{"formula": "amorphous SiO2 surface with a coverage of 4.1 OH/nm²", "case": "etch step (*O)2SiF2 + H2S(g) → (*O)SiF2(SH) + *OH (H2S breaking the Si-O back bond; once the site has reacted with 1 HF), site: Si, initial bonds: F 1.57 Å, F 1.58 Å, O 1.60 Å, O 1.61 Å, bond broken: 1.61 Å, cell area: 1.45 nm²", "xc": "r2SCAN+rVV10", "remark": "one patch of a glass that a learned potential made; one site of one small amorphous model; the surface is metastable, as it has a lower form", "highest occupied level of the slab relative to the vacuum level before reaction [eV]": -8.03, "lowest unoccupied level of the slab relative to the vacuum level before reaction [eV]": -1.70, "Δμ_z per cell (TS − initial surface, z pointing out of the surface) [e Å]": -0.20}
{"formula": "hydrogen-passivated Si(100)-2×1 surface with one hydrogen atom on each dimer atom", "case": "etch step (*Si)2(*SiH)SiH + HCl(g) → (*Si)(*SiH)SiHCl + *SiH (HCl breaking the Si-Si back bond; biaxially strained by -2%), 1.14 nm² surface cell", "xc": "r2SCAN+rVV10", "remark": "its k-points omit Γ, so the gap may be too wide", "highest occupied level of the slab relative to the vacuum level before reaction [eV]": -5.05, "lowest unoccupied level of the slab relative to the vacuum level before reaction [eV]": -3.39, "vacuum-referenced energy of the slab's highest occupied state after reaction and desorption of any volatile product [eV]": -5.28, "lowest unoccupied orbital energy ε_LUMO of the slab relative to E_vac (post-step, any volatile product removed) [eV]": -3.63}
{"formula": "(0001) facet of hexagonal La2O3 bearing 10.0 hydroxyl (OH) groups per square nanometer", "case": "inhibitor layer of butanethiol (bound by BuSH + OH* → C4H9S* + H2O), surface cell area 1.20 nm², 0.8 molecules nm⁻²", "xc": "r2SCAN+rVV10", "remark": "the slab has a lower form", "highest occupied level of the slab relative to vacuum [eV]": -4.62, "slab CBM vs. vacuum [eV]": -0.83}
{"formula": "surface-fluorinated α-Al2O3(0001) having 15.3 bridge-bonded F/nm² and then taking up 1.5 HF/nm²", "case": "1.37 nm² surface cell", "xc": "HSE06//r2SCAN+rVV10", "remark": "a rebuilt layer, which a real surface needn't reach", "valence band maximum of the slab relative to vacuum [eV]": -8.86, "LUMO level of the slab relative to vacuum [eV]": -1.21}
{"formula": "amorphous HfO2 with 6.7 OH per nm²", "case": "inhibitor layer of chlorotrimethylsilane (bound by SiMe3Cl + H* → SiC3H9* + HCl), 1.19 nm² cell, 0.8 molecules per nm²", "xc": "r2SCAN+rVV10", "remark": "one patch of a glass that a learned potential made", "highest occupied level of the slab relative to vacuum [eV]": -5.68, "slab CBM vs. vacuum [eV]": -1.34}
{"formula": "hydroxylated anatase TiO2(001), with 4.7 terminal OH per nm², after replacing 3.1 OH per nm² by Br", "case": "1.28 nm² cell", "xc": "HSE06//r2SCAN+rVV10", "valence band maximum of the slab relative to vacuum [eV]": -7.94, "LUMO level of the slab relative to vacuum [eV]": -5.36}
{"formula": "uncovered (0001) surface of beta-phase Si3N4", "case": "etch step NF3(g) → 3 F (each on 1 Si) + N (on 1 N), with the surface's Si-N parted (NF3 breaking its N-F bond), 1.50 nm² surface cell", "xc": "r2SCAN+rVV10", "remark": "the surface is metastable, as it has a lower form", "highest occupied level of the slab relative to the vacuum level before reaction [eV]": -6.21, "lowest unoccupied level of the slab relative to the vacuum level before reaction [eV]": -3.34, "shift in the cell's outward dipole moment in the adsorbed-product state, referenced to the surface before the step [e Å]": -0.25}
{"formula": "amorphous Si2N2O surface with 1.7 NH2/nm², 3.4 OH/nm² and 3.4 NH/nm²", "case": "etch step (*NH)2(*O)Si(OH) + HF(g) + NH3(g) → (*NH)2(*O)SiF + H2O(g) + NH3(g) (HF replacing OH, with NH3 as the proton's relay), site: Si, initial bonds: O 1.62 Å, O 1.66 Å, N 1.70 Å, N 1.73 Å, bond broken: 1.62 Å, cell area: 1.18 nm²", "xc": "r2SCAN+rVV10", "remark": "its edge-sharing tetrahedra may be unusually reactive; one patch of a glass that a learned potential made; one site of one small amorphous model; the surface is metastable, as it has a lower form", "vacuum-referenced energy of the slab's highest occupied state after reaction and desorption of any volatile product [eV]": -5.53, "lowest unoccupied orbital energy ε_LUMO of the slab relative to E_vac (post-step, any volatile product removed) [eV]": -1.09, "change in supercell dipole along the outward surface normal, from the pre-reaction surface to the post-reaction surface free of gaseous products [e Å]": 0.03}
{"formula": "β-PbF2(111) surface", "case": "1.35 nm² surface cell", "xc": "r2SCAN+rVV10", "valence band maximum of the slab relative to vacuum [eV]": -6.68, "LUMO level of the slab relative to vacuum [eV]": -1.91}
{"formula": "model native oxide of W: a-WO3, 4.1 OH nm⁻²", "case": "inhibitor layer of (dimethylamino)trimethylsilane (bound by SiMe3(NMe2) + H* → SiC3H9* + C2H7N), surface cell area 1.46 nm², 0.7 molecules nm⁻²", "xc": "r2SCAN+rVV10", "remark": "one patch of a glass that a learned potential made; sensitive to the site", "highest occupied level of the slab relative to vacuum [eV]": -7.63, "slab CBM vs. vacuum [eV]": -4.95}
{"formula": "initially bare Ge(100), with buckled dimers (p(2×2)), after adsorbing 6.3 HCl per nm²", "case": "1.28 nm² cell", "xc": "HSE06//r2SCAN+rVV10", "remark": "a rebuilt layer, which a real surface needn't reach; r2SCAN+rVV10 missed its lab check on level shifts", "valence band maximum of the slab relative to vacuum [eV]": -6.34, "LUMO level of the slab relative to vacuum [eV]": -4.42}
{"formula": "fluorinated cubic bixbyite In2O3(111), with 3.4 bridging F per nm², after replacing 1.7 O per nm² by 2 F each", "case": "1.78 nm² surface cell", "xc": "HSE06//r2SCAN+rVV10", "valence band maximum of the slab relative to vacuum [eV]": -8.18, "LUMO level of the slab relative to vacuum [eV]": -5.38}
{"formula": "bare rutile GeO2(110)", "case": "etch step HBr(g) → Br (on 1 Ge) + H (on 1 O) (HBr splitting its H-Br bond, starting over Ge and O), 1.07 nm² cell", "xc": "r2SCAN+rVV10", "remark": "sensitive to the slab's thickness", "highest occupied level of the slab relative to the vacuum level before reaction [eV]": -8.28, "lowest unoccupied level of the slab relative to the vacuum level before reaction [eV]": -6.02, "shift in the cell's outward dipole moment in the adsorbed-product state, referenced to the surface before the step [e Å]": 0.09}
{"formula": "4H-SiC(000-1) with an adlayer of H", "case": "neutral O atom on C's site, 0.98 nm² supercell", "xc": "r2SCAN+rVV10", "remark": "includes a rearrangement of the surface; its k-points omit Γ, so the gap may be too wide", "highest occupied level of the slab (with O in the top atomic layer, relative to vacuum) [eV]": -4.42, "lowest unoccupied level of the slab (with O in the top atomic layer, relative to vacuum) [eV]": -1.29, "highest occupied level of the slab (with O in the third atomic layer, relative to vacuum) [eV]": -1.87, "lowest unoccupied level of the slab (with O in the third atomic layer, relative to vacuum) [eV]": -0.72}
{"formula": "OH-terminated wurtzite ZnO(0001) with a bridging hydroxyl density of 5.6 nm⁻²", "case": "inhibitor layer of aniline (bound by aniline + OH* → C6H6N* + H2O), surface cell area 1.44 nm², 0.7 molecules nm⁻²", "xc": "r2SCAN+rVV10", "highest occupied level of the slab relative to vacuum [eV]": -4.23, "slab CBM vs. vacuum [eV]": -3.23}
{"formula": "H-covered Si0.5Ge0.5(100) surface (2×1, 1 H on each dimer atom)", "case": "etch step (*Si)SiH3 + H(g) → *Si• + SiH4(g) (H• breaking the last Si-Si back bond; once the site has reacted with 2 H2), at a site with one Si that starts bonded to H at 1.48, H at 1.49, H at 1.49 and Si at 2.35 Å, whose 2.35 Å bond breaks, 1.22 nm² cell", "xc": "r2SCAN+rVV10", "remark": "its k-points omit Γ, so the gap may be too wide; one random arrangement of the alloy", "highest occupied level of the slab relative to the vacuum level before reaction [eV]": -5.10, "lowest unoccupied level of the slab relative to the vacuum level before reaction [eV]": -3.30}